DFT results

InN (space group P63mc) with 2.78% S occupancy of the N sites (8.9×10²⁰ S atoms per cm³), non-SOC calculation, ordered array of neutral impurities, host at its undoped r2SCAN lattice constants
functional: TASK on r2SCAN geometries
remark: not checked against measurements
Fermi level relative to the conduction band minimum: 1.519 eV

Ga-doped wurtzite CdS (P6₃mc) with 6.25% of the Cd sites replaced by Ga (1.2×10²¹ cm⁻³), neutral dopant repeated periodically, cell clamped at the dopant-free r2SCAN+rVV10 lattice, SO coupling ignored
functional: LAK on r2SCAN geometries
remark: not checked against measurements; the Fermi level is uncertain
Fermi level relative to the conduction band minimum: 1.235 eV

AlAs (F-43m) with Si on 3.12% of the Al sites (6.8×10²⁰ cm⁻³), periodic array of neutral dopants, at the undoped r2SCAN lattice, no spin-orbit coupling
functional: HSE06 on r2SCAN geometries
remark: not checked against measurements
Fermi level relative to the conduction band minimum: 0.308 eV

α-Ga2O3 (R-3c) with a 6.25% Hf fraction on the Ga sublattice (2.6×10²¹ cm⁻³), non-SOC calculation, ordered array of neutral impurities, host at its undoped r2SCAN lattice constants
functional: LAK on r2SCAN geometries
remark: not checked against measurements
EF − EC (undoped host with the same number of electrons in jellium): 1.792 eV

BP (F-43m) with Te on 3.12% of the P sites (1.3×10²¹ cm⁻³), periodic array of neutral dopants, at the undoped r2SCAN lattice, no spin-orbit coupling
functional: r²SCAN
remark: not checked against measurements
Fermi level relative to the conduction band minimum: 0.301 eV

Ta-doped β-Ga2O3 (C2/m, 2.5% of Ga sites substituted, 9.5×10²⁰ cm⁻³), uncharged dopants in a regular array, each next to 6 oxygen atoms, r2SCAN lattice as before doping, mirror-only site symmetry, SOC ignored
functional: TASK on r2SCAN geometries
remark: not checked against measurements
Fermi level relative to the conduction band minimum: 0.945 eV

Cl-substituted γ-InSe (R3m, 2% Cl on the Se site, 3.4×10²⁰ cm⁻³), bulk layered solid, neutral supercell doping, In-bonded site (3 neighbors) in the +z half of its layer, frozen undoped r2SCAN+rVV10 lattice, scalar-relativistic (no SOC)
functional: r2SCAN on r2SCAN+rVV10 geometries
remark: not checked against measurements
rigid-band EF − E_CBM of the pure host at equal electron concentration: 0.726 eV
rigid-band density of states at the Fermi level of the undoped host at the same electron concentration: 3.5e+21 per eV per cm³

anatase TiO2 (I41/amd) containing 9.1×10²⁰ cm⁻³ substitutional Sb on Ti sites (3.12% site fraction), non-SOC calculation, ordered array of neutral impurities, host at its undoped r2SCAN lattice constants
functional: LAK on r2SCAN geometries
remark: not checked against measurements
Fermi level relative to the conduction band minimum: 0.299 eV